Within r²SCAN+rVV10, a periodic (111) heterostructure of alternating SrTiO3 and BaTiO3 perovskite layers (cation planes per layer: 1/3, stress: 0, space group: R3m, axes: pseudocubic, a ≤ b ≤ c) (remark: not checked against measurements) is found to have a unit-cell dimension a of 3.978 Å, a lattice parameter b of 3.978 Å, a unit-cell dimension c of 3.978 Å, a cell volume per formula unit of 62.95 Å^3, an average bond angle at the anions bridging octahedra of 173.1 deg and a max. cell-angle deviation from 90° of 0.1 deg.